{"compound": "bare CoSi2(111) slab whose topmost trilayer is Si–Co–Si", "system": "Cl atom (in Cl3Ta; bonded to Ta, and to Co and Si of the surface) of reacted TaCl5 (split into Cl3Ta (on Co and Si), Cl (on Si) and Cl (on Co and Si)), adsorption density 0.91 nm⁻²", "method": "RPBE ΔSCF on r2SCAN+rVV10 geometries", "remark": "not checked against measurements; other products may be lower", "Cl 2p3/2 CLS w.r.t. site-averaged Ta-bound Cl in TaCl5(g) (adsorbate-free surface WF added) [eV]": -1.40}
{"compound": "gaseous Ti(OEt)⁺", "system": "triplet, cation of: ethoxotitanium", "method": "PBE0-D3(BJ)//ωB97X-D3(BJ)", "remark": "the singlet is spin-contaminated, so the true gap is probably about twice this", "Eel(S = 0) − Eel(S = 1) [eV]": 0.42}
{"compound": "Mg and Zr co-doped wurtzite AlN (8.33% and 8.33% of cation sites, respectively)", "system": "(0001) growth plane, +1% biaxial strain, one quasi-random Al40Mg4Zr4N48 simulation cell, free of domain walls", "method": "r2SCAN meta-GGA", "remark": "not checked against measurements", "piezoelectric tensor component e33 [C m⁻²]": 2.10, "piezoelectric tensor component e31 [C m⁻²]": -0.59, "piezoelectric tensor component e15 [C m⁻²]": -0.24, "substrate-clamped piezoelectric coefficient (e31,f) [C m⁻²]": -1.43}
{"compound": "(Al, F) co-doped rutile TiO2 with 1 Al replacing Ti and 1 F replacing O in 8 formula units", "system": "most energetically favorable configuration examined, (101) film epitaxially constrained to the IrO2 lattice, symmetry P1, ideal rutile parent-cell axes", "method": "GGA-PBEsol", "remark": "not checked against measurements; for one orientation of the dopants", "cell parameter a [Å]": 4.628, "lattice constant b [Å]": 4.473, "c-axis lattice constant [Å]": 2.944, "V/Z [Å3]": 30.47, "largest departure of a unit-cell angle from 90° [degrees]": 0.9}
{"compound": "(2×2)-O/Ru(0001) (0.25 ML, hcp hollow)", "system": "B atom (bonded to 3 F, and to O of the surface) of intact adsorbed BF3, adsorption density 0.99 nm⁻²", "method": "r2SCAN ΔSCF on r2SCAN+rVV10 geometries", "remark": "not checked against measurements", "shift in B 1s core ionisation energy (binding energy plus adsorbate-free surface work function) relative to boron attached to 3 F in BF3 gas [eV]": -4.48, "initial-state B 1s CLS vs B bonded to 3 F in BF3(g), after adding Φ of the adsorbate-free surface [eV]": -1.01, "screening contribution to the B 1s binding energy shift with respect to B bound to 3 F in gaseous BF3, with the work function of the adsorbate-free surface added [eV]": -3.47}
{"compound": "α-Al2O3", "space_group": "R-3c", "system": "Mn_Al, orientation-averaged, defect charge +1, spin moment 3 μB, concentration 1·10²⁰ cm⁻³, neglecting scattering by free electrons and holes", "method": "PBEsol (partly with r2SCAN force constants) + T-matrix and Boltzmann transport", "remark": "the same calculation in r2SCAN missed its lab check on dopants that give free carriers; the defect's scattering is probably a little low; leaves out scattering by the defect's spin or reorientation", "LTC at 300 K with the defect modelled solely by changes in interatomic force constants [W/m-K]": 35.0}
{"compound": "EtSH adsorbed on Si(100)-(2×1), with one F on each dimer atom", "system": "adsorbed without dissociation, 0.85/nm²", "method": "RPBE-D3//r2SCAN+rVV10", "remark": "not checked against measurements", "adsorption energy, negative when adsorption is favourable [eV]": -0.34}
{"compound": "Ga(C6H5N3)(OH)(H2O)4²⁺ (aq)", "system": "octahedral, singlet, ligand bound by 1 ring N, protonated at ring N; ligand, in any protonation state: benzotriazole", "method": "B3LYP-D4/C-PCM with no outer waters", "bond length r(O-H) at the H bearing the most positive charge [Å]": 0.973, "zero-point energy (ZPE) [kJ mol⁻¹]": 584.5, "gallium coordination number (CN)": 6}